formula  system  functional  remark  n-type Schottky barrier for P away from the electrode relative to P toward it [eV]  λ$_{eff}$ [Å]
a shorted capacitor of polar (Pca21) Hf0.5Zr0.5O2 (001) between Ti-ended TiN(111) electrodes  8 cation planes thick, ordered alloy, rock-salt TiN strained to fit the film, abrupt single-domain model, polarization counted from cubic fluorite, with 1/2 O removed and 1/2 F added for each outermost cation at its top interface, at the bottom electrode  r2SCAN+rVV10  this method missed its lab check; includes any change in the interface's bonding  0.51  0.045